Calculated properties

Task: estimate the r2SCAN+rVV10 result for the reaction Ga(NMe2)* + F* + Ga(NMe2)3(g) → Ga(NMe2)2* + GaF(NMe2)2(g) at the added Ga atom (originally bonded to 6 F) on GaF$_3$ (01$\bar{1}$2) with one GaF$_3$ unit added (2.01 nm² surface cell) (remark: not checked against measurements; a state may be metastable).
Answer: reaction energy for uptake of the ligand -1.00 eV

Q: What does r2SCAN give for Te on As's site next to interstitial H in zinc-blende GaAs [F-43m] (charge 0, C3v symmetry, atom: the defect's H, with 1 Ga as neighbours)?
A: The on-site force constant along the stiffest axis (all other atoms fixed) is 10.7 eV/Å², the on-site force constant along the intermediate principal axis (all other atoms fixed) is 2.05 eV/Å², the lowest eigenvalue of the single-atom Hessian (all other atoms frozen) is 2.04 eV/Å² and the harmonic zero-point energy difference (H minus D) is 57 meV.

Task: estimate the DD-PBE0 on HSE06 geometries result for a pair made of substitutional C on the N site and substitutional Li on the Al site in wurtzite AlN [P6$_3$mc, hexagonal] (charge -2, spin 1/2, about C3v symmetry, nucleus: Li with 3 N at 1.99 to 2.00 Å and 1 C at 2.21 Å, part of the defect, 2.21 Å from the atom with the most spin).
Answer: ⁷Li Fermi contact coupling A$_{iso}$ 13.9 MHz, dipolar HFCC A$_{dip}$ of ⁷Li (A∥ = A$_{iso}$ + 2A_dip) 4.27 MHz, nuclear quadrupole coupling constant of lithium-7 -0.26 MHz and integrated spin magnetization in the atom's Voronoi volume 0.077 electrons

Q: What does r2SCAN ΔSCF on HSE06 geometries give for an O atom (bonded to 1 Si at 1.60 Å and 1 Ga at 1.84 Å with an angle of 130°; 5.0 Å from the defect's centre; 0.9 Å into the amorphous SiO2 from the interface) at an N vacancy (charge +1; 3.4 Å into the GaN from the interface) in a stack of SiO2 on GaN(1-100) (remark: atoms' shifts narrowly missed their lab check; one small model of the interface)?
A: The ΔBE(O 1s) vs. the interior mean of defect-free amorphous SiO$_2$ is -0.70 eV.

Q: What does r2SCAN+rVV10 give for ferroelectric orthorhombic (Pca2_1) Hf$_{0.5}$Zr$_{0.5}$O$_2$(111) sandwiched between short-circuited Rh(111) electrodes (6 cation planes thick, ordered alloy, fcc Rh strained to fit the film, abrupt single-domain model, polarization counted from cubic fluorite, with 1/2 O added and 1/2 H added for each outermost cation at its top interface, polarized toward the top interface, planes counted from the interface that the polarization points away from) (remark: not checked against measurements)?
A: The cation ⟨q$_{Bader}$⟩ in cation layer 1 is 2.59 e, the cation ⟨q$_{Bader}$⟩ in cation layer 2 is 2.67 e, the cation ⟨q$_{Bader}$⟩ in cation layer 3 is 2.67 e, the cation ⟨q$_{Bader}$⟩ in cation layer 4 is 2.67 e, the cation ⟨q$_{Bader}$⟩ in cation layer 5 is 2.67 e and the cation ⟨q$_{Bader}$⟩ in cation layer 6 is 2.63 e.

Task: estimate the ωB97M-V//ωB97X-D3(BJ) result for the gas-phase protolysis Ni(CH2CHCH2)Cp + HN(CH3)2 → Ni(N(CH3)2)Cp + CH3CHCH2 (remark: this method missed its lab check on activation energies).
Answer: ΔH‡(298 K) relative to separated reactants on the triplet surface 85.6 kJ mol⁻¹

Task: estimate the r2SCAN+rVV10 result for the band of the Hf-O stretch of O bonded to C and Hf (mixed with the Hf-C stretch of CH3 bonded to Hf; one mode per cell) at the reacting site after the step O-H* + Hf(MeCp)2Me(OMe) → O-Hf(MeCp)Me(OMe)* + MeCpH on hydroxylated α-cristobalite SiO$_2$(101) (single silanols, 4.9 OH/nm²) (cell area 1.6 nm²) (remark: such values missed their lab check in r2SCAN+rVV10; the product may have lower forms).
Answer: harmonic frequency 468 1/cm and ν̃_harm with H replaced by ²H 417 1/cm

Q: What does r2SCAN+rVV10 on rescaled r2SCAN geometries give for Br at an interstitial site in Ti$_5$Si$_3$ [P6$_3$/mcm, hexagonal] (lowest-energy site, Br coordinated by 6 Ti, Br from HBr with H$_2$ released) (remark: not checked against measurements)?
A: The heat of solution without zero-point correction is 0.07 eV and the energy of dissolution (r2SCAN ZPVE included) is 0.08 eV.

Task: estimate the r2SCAN result for an O atom (bonded to 1 In, 1 Ga and 1 Zn; 3.94 Å from the defect) at interstitial H (charge +1; as a hydroxyl; nearest metals Zn at 2.5 Å, Zn at 2.6 Å, Ga at 3.3 Å, Zn at 3.4 Å and In at 3.4 Å) in amorphous InGaZnO4 of low density (5.24 g/cm³) (remark: not checked against measurements; a learned potential made the glass; includes a lasting rearrangement of the glass; without the cell's charged background, about 0.2 eV higher per unit of positive charge; with the core hole its sign may differ).
Answer: O 1s binding energy shift without final-state effects, relative to the O average in the defect-free film 0.18 eV and ΔE$_B$(O 1s, initial state) with respect to the same site in the defect-free cell 0.05 eV

Q: What does HSE06 + one-dimensional multiphonon theory give for a pair made of substitutional vanadium on the Si site and a C-site vacancy in 4H-SiC (on the hexagonal C and hexagonal Si sites, net moment 2 μB at charge +1 and 1 μB at charge 0) (remark: the spin is unsure; the carrier changes its orbital on the way; such values missed their lab check badly, and real capture can be far faster)?
A: The hole capture cross section by direct multiphonon emission at 300 K for the defect in charge state 0 is 6.7e-19 cm², the hole capture cross section by direct multiphonon emission at 150 K for the defect in charge state 0 is 2.8e-19 cm², the hole capture cross section by direct multiphonon emission at 450 K for the defect in charge state 0 is 1.9e-18 cm², the direct multiphonon hole capture coefficient at 300 K for the defect in charge state 0 is 6.1e-12 cm³/s and the thermal activation energy of σ$_p$ near 300 K, hole capture by the defect in charge state 0 is 0.06 eV.

Q: What does PBEsol on HSE06 geometries give for Rh on Hf's site in monoclinic HfO2 [P21/c] (charge 0, spin 1/2, about C1 symmetry, nucleus: O with 1 Rh at 2.09 Å and 3 Hf at 2.17 to 2.27 Å, 2.09 Å from the atom with the most spin)?
A: The isotropic hyperfine interaction with the oxygen-17 nucleus is -11.0 MHz, the ¹⁷O anisotropic hfi parameter (A∥ − a)/2 is -7.77 MHz, the ¹⁷O quadrupole coupling constant is -3.98 MHz and the integrated spin magnetization in the atom's Voronoi volume is 0.048 electrons.

Task: estimate the LC-ωPBE-D3(BJ)/SMD//B3LYP-D4 result for the splitting of the silicon–hydrogen bond of SiH(SiH$_3$)$_2$–H (a cluster mimicking silicon) by HF dissolved in water (no-adduct direct mechanism, +1 explicit H2O, 1 M etchant) (remark: this method missed its lab check).
Answer: activation free energy at 25 °C (largest rise from the reactants or any earlier minimum) 153.9 kJ mol⁻¹ and log10 of the reaction rate per bond in 1/s from the Eyring equation at 25 °C with 1 M etchant -14.2

Q: What does r2SCAN+rVV10//rev-vdW-DF2 give for H loss from SiHCl$_3$* to give SiCl$_3$* and H* on the Si-terminated (10$\bar{1}$2) facet of NbSi$_2$ already carrying 5.2 I adatoms per nm² (surface cell area 1.53 nm²) (remark: the same calculation in rev-vdW-DF2 missed its lab check on clean surfaces' barriers)?
A: The transition-state energy relative to the gas-phase reactant is 0.46 eV.

Task: estimate the r2SCAN on HSE06 geometries result for a pair made of substitutional Cl on the O site and substitutional Zn on the Ga site in monoclinic Ga$_2$O$_3$ (charge +1, spin 1/2, on the Ga site with 4 O at a mean 1.84 Å and the O site with 3 Ga at a mean 1.91 Å, about C1 symmetry, nucleus: Ga with 4 O at 1.81 to 1.89 Å, 3.26 Å from the atom with the most spin).
Answer: integrated spin magnetization in the atom's Voronoi volume -0.003 electrons

Task: estimate the ωB97M-V/SMD//B3LYP-D4 result for the aqueous SiF$_3$-Ge(SiH$_3$)$_3$ + HF reaction (Si–Ge cleavage, SiGe cluster model) (3 additional explicit H₂O, etchant at 1 mol L⁻¹, associative reaction path) (remark: this method missed its lab check).
Answer: electronic energy change on forming the reactant complex from the isolated reactants -25.4 kJ mol⁻¹, electronic energy of TS1 (Si–F bond formation and H transfer) relative to the separated reactants -24.7 kJ mol⁻¹, ΔE$_{el}$ (separated reactants → INT1 adduct) -60.7 kJ mol⁻¹, ΔE$_{elec}$ of the Si–Ge bond-breaking transition state TS2 vs. separated reactants 9.2 kJ mol⁻¹, ΔE$_{el}$(separated reactants → IM2, bond broken and new group on the central atom) -3.7 kJ mol⁻¹ and ΔE$_{el}$ of TS3 relative to the separated reactants, Si-O formation and a single H transfer 2.8 kJ mol⁻¹

Task: estimate the HSE06 on r2SCAN+rVV10 geometries result for Hf$_{0.5}$Zr$_{0.5}$O$_2$:Sc (Pca2₁, 12.5% cation-site substitution, 3.12% of O sites vacant for charge balance) (uniform cation-plane-crossing switching path through Pbcm (oxygen crosses), (111) film, ε$_{biax}$ = 0%, one quasirandom Hf$_{14}$Zr$_{14}$Sc$_4$O$_{62}$ cell).
Answer: calculated energy band gap (at the transition state) 4.73 eV

Q: What does r2SCAN ΔSCF on r2SCAN+rVV10 geometries give for a C atom (bonded to 3 H and N; one of 8 alike) of intact adsorbed Hf(NMe2)4 on OH-terminated m-ZrO$_2$($\bar{1}$11) (4.5 bridging OH nm⁻²) (adsorbed at a surface density of 0.75 × 10¹⁴ per cm²) (remark: its lab check passed, but had no case like this; a bond of the surface opens)?
A: The binding energy E$_b$ of the carbon 1s level with respect to the vacuum level of the surface without adsorbates (calibrated to one measured line) is 289.85 eV.

Task: estimate the ωB97X-D3(BJ) result for gaseous Si(OMe)3(Me-amd) (name: (N,N'-dimethylacetamidinato)trimethoxysilane).
Answer: maximum bond angle θ(N-Si-O) 157 degrees, smallest ∠(O–Si–O) 106 degrees and max. bond angle O-Si-O 110 degrees

Task: estimate the ωB97M-V//ωB97X-D3(BJ) result for gaseous RhH(PH2)Cl3 (remark: a ground state's spin is unsure; a species has a lower, rearranged form).
Answer: ground-state spin multiplicity (2S+1) 1

Task: estimate the rev-vdW-DF2 result for the reaction AlCl3* → AlCl2* + Cl* on Al-terminated RuAl(100) precovered with 5.6 Cl per nm² (lateral cell area: 1.07 nm²) (remark: the saddle has no imaginary mode on a rigid slab; the search may have missed a lower arrangement of the layer).
Answer: transition-state Al–Cl bond length for the bond being broken 3.22 Å, net Bader charge of the adsorbate at the transition state -0.40 e and zero-point vibrational energy correction to the forward reaction barrier -0.02 eV

Task: estimate the LAK on r2SCAN geometries result for an O atom (bonded to 3 In and 1 Ga at 1.88 to 2.35 Å) in a-In-Ga-O (cation ratio In:Ga = 3:1) (melt-quench model no. 7, without defects) (remark: such values missed their lab check; a learned potential made the glass).
Answer: C_Q (e²qQ/h) of ¹⁷O 3.53 MHz

Q: What does HSE06 give for S added to a regular As-As bond near the interface of Al$_2$O$_3$ on the As-terminated (001) face of In$_{0.5}$Ga$_{0.5}$As (1.2 Å beneath the top (001) surface of In$_{0.5}$Ga$_{0.5}$As, As-terminated, in contact with Al$_2$O$_3$, interface 1) (remark: one site in one model; the passivant doesn't stay bonded at the defect; this method missed its lab check)?
A: The 75As isotropic hyperfine interaction at the main spin-bearing atom, charge state +1 is 18.5 MHz.

Q: What does HSE06 give for Pt on P's site in free-standing monolayer phosphorene (remark: the same atoms are lower as another defect; such sites, shapes and spins missed their lab check)?
A: The μ$_{spin}$, net, at charge +1 is 0.0 μB, the separation between the Pt atom and its closest neighbour, P, for q = +1 is 2.33 Å, the net Bader charge of Pt in the +1 charge state is -0.23 e, the μ$_{spin}$, net, at charge 0 is 1 μB, the separation between the Pt atom and its closest neighbour, P, for q = 0 is 2.31 Å and the net Bader charge of Pt in the 0 charge state is -0.28 e.

Q: What does a mean-field microkinetic model on optB88-vdW//rev-vdW-DF2 (worse than guessing on published processes) give for the EBCHDRu/NH$_3$ thermal ALD process for Ru on Ru(10$\bar{1}$5) (doses: 10 Pa for 2 s then 100 Pa for 10 s, with 5 s purges, PhEt: ethylbenzene, chd: 1,3-cyclohexadiene) (remark: this model missed its lab check; every site acts as a step edge in the model; the precursor already loosens a ligand as it lands; the model has no sink for the precursor's carbon, so any that stays limits growth; unlimited, CVD-like growth from an endless supply of gas, with solid C favoured; not yet steady)?
A: The net Ru deposition per ALD cycle at 200 °C is 5.3 atoms/nm².